First-principles data

According to rev-vdW-DF2, the cyclic adsorbate cyclo[C(C)CCHCHCHCH] on a Ru(10$\bar{1}$5) slab has a q$_{Bader}$(ads) of -1.12 e, a work-function difference between the surface with and without the adsorbate, one adsorbate per 1.35 nm² of -0.45 eV and a wavenumber of the stiffest harmonic adsorbate mode of 3092 cm^-1.